## Si (silicon), Te–Ga complex (Te_Si–Ga_Si), charge 0, spin 1/2, about C3v symmetry, nucleus: Ga with 3 Si at 2.37 Å and 1 Te at 2.72 Å, part of the defect, 4.32 Å from the atom with the most spin
PBEsol on HSE06 geometries results
remark: the cell is far too small for this state; sensitive to the k-mesh
integrated spin magnetization in the atom's Voronoi volume: 0.017 electrons

## V_O near the interfaces of a HfO2/SiO2 bilayer on Si(001), interface 3, second contact of SiO2 with HfO2, 0.4 Å into a-SiO2, Hf/Si coordination 2/1
DFT-r2SCAN results
remark: one site in one model; one charge is only metastable; the same calculation in HSE06 missed its lab check
energy of the +1/0 charge transition level above the valence-band maximum of silicon: -1.63 eV

## third transition state in the aqueous cleavage of the Si-N bond of Si(NH2)3-NHSi(OH)3 (a cluster model of silicon nitride) by HF with H3O⁺, 3 further explicit waters, etchant at 1 mol/L, its parts already together, associative path; at this point: H transfer
B3LYP-D4/C-PCM results
imaginary frequency (absolute value): 864 cm⁻¹

## MoSi2 (molybdenum disilicide) in No. 139, O bound to the Si vacancy, O with 2 Si and 1 Mo neighbors, incl. Si vacancy formation, μ_O from H2O with H2 as product, μ_Si from pure Si
r²SCAN+rVV10 on rescaled r²SCAN geometries results
remark: not checked against measurements; vacancy energies converge slowly with the cell's size in this crystal
solution energy without ZPE correction: 3.94 eV
dissolution energy with r2SCAN zero-point correction: 3.72 eV

## HfN(100) surface step HfNI(a) → HfI(a) + N(a) (Hf/N-terminated face)
harmonic transition-state theory on RPBE//rev-vdW-DF2 results
log10 k_fwd (s⁻¹) at 200 °C: -26.1
log10 k_fwd (s⁻¹) at 300 °C: -19.4
log10 k_fwd (s⁻¹) at 400 °C: -14.7
log10 of the site-normalized backward rate constant in s⁻¹ at unit coverages, 300 °C: 5.5

## bare Ge(111), with adatoms and rest atoms (2×2), recoil ejection of Ge from the surface, Ge PKA (outermost, 4 Ge–Ge bonds to the surface), E_PKA = 5.939 eV at 0° to the outward normal, 1.66 nm² cell, 0 K, 1 trajectory
r²SCAN molecular dynamics results
force on germanium directed back towards the surface at 14.58 fs: 2.60 eV/Å
force on germanium directed back towards the surface at 27.55 fs: 2.68 eV/Å
force on germanium directed back towards the surface at 46.01 fs: 2.16 eV/Å
force on germanium directed back towards the surface at 69.19 fs: 1.48 eV/Å
force on germanium directed back towards the surface at 93.47 fs: 1.04 eV/Å
force on germanium directed back towards the surface at 128.84 fs: 0.40 eV/Å

## TiCl4 + Si → TiCl3 + SiCl (all species adsorbed on Si/Ti-terminated Ti5Si3(0001))
harmonic transition-state theory on rev-vdW-DF2 results
remark: this method missed its lab check on barriers; the program warned about an electronic state; only an estimate, as no saddle converged
lg(kf/s⁻¹) at 200 °C, site-normalised, unit coverages: 6.6
lg(kf/s⁻¹) at 300 °C, site-normalised, unit coverages: 7.7
lg(kf/s⁻¹) at 400 °C, site-normalised, unit coverages: 8.5
log10 of the site-normalized backward rate constant in s⁻¹ at unit coverages, 300 °C: -0.2

## cyclo[C(CH2CH)CHCHCHCH](ads) + O(ads) → cyclo[C(CH2C)CHCHCHCH](ads) + OH(ads) on Ir(100)
harmonic transition-state theory on r²SCAN+rVV10//rev-vdW-DF2 results
remark: the same calculation in rev-vdW-DF2 missed its lab check on barriers; a lower minimum lies just before the saddle
lg(kf/s⁻¹) at 200 °C, site-normalised, unit coverages: 8.9
lg(kf/s⁻¹) at 300 °C, site-normalised, unit coverages: 9.6
lg(kf/s⁻¹) at 400 °C, site-normalised, unit coverages: 10.1

## h-boron nitride in No. 194, vacancy–Mg complex (V_N–Mg_B), at the measured lattice, charge +1, spin 1/2, about Cs symmetry, nucleus: B with 3 N at 1.44 to 1.45 Å, 3.78 Å from the atom with the most spin, mean of 2 alike
DFT-HSE06 results
remark: in a test radical the isotropic part was over 25% off the all-electron value
¹¹B Fermi contact term A_iso: 3.49 MHz
¹¹B anisotropic hyperfine constant b (A∥ = a + 2b): 0.79 MHz

## the aqueous cleavage of the Si-Si bond of SiH(SiH3)(OH)-SiH3 (a cluster model of silicon) by F⁻ with NH4⁺, 3 further explicit waters, etchant at 1 mol/L, its parts already together, associative path
ωB97M-V/C-PCM//B3LYP-D4 results
remark: this method missed its lab check
G_rel of the reactant complex (RC) at 25 °C, with the infinitely separated reactants set to zero: 17.4 kJ/mol
ΔG_TS1 relative to the sum of the isolated reactants (Si–F bond making, T = 25 °C): 37.4 kJ/mol
Gibbs free energy of the first intermediate (adduct) relative to the separated reactants at 25 °C: 30.2 kJ/mol
G_rel of the second TS (Si–Si bond rupture, 25 °C, zero at the isolated reactants): 56.6 kJ/mol
Gibbs free energy change at 25 °C from the separated reactants to the second intermediate, with the bond broken and a new group bonded to the central atom: 42.0 kJ/mol
Gibbs energy ΔG of transition state 3 (hydrogen transfer step) with respect to infinitely separated reactants at 25 °C: 47.6 kJ/mol

## GaN (gallium nitride), F–As complex (F_N–As_N), spin magnetic moments of 0 and 1 μB in charge states +2 and +1, respectively, metastable in charge state +2
DD-r²SCAN results
remark: one charge is never the lowest (negative U); such values missed their lab check
Franck–Condon shift dFC in charge state +2, from the geometry of charge state +1: 1.47 eV

## amorphous indium-zinc oxide (2:1 In:Zn), O atom (bonded to 3 In and 1 Zn; 2.83 Å from the defect) at interstitial H (charge -1; as H on metal; nearest metals Zn at 1.6 Å, Zn at 2.4 Å, In at 2.7 Å, In at 3.3 Å and In at 3.4 Å)
HSE06 on r²SCAN geometries results
remark: such values missed their lab check; a learned potential made the glass; usually not the lowest form at this charge
nuclear quadrupole coupling constant C_Q of ¹⁷O: 3.65 MHz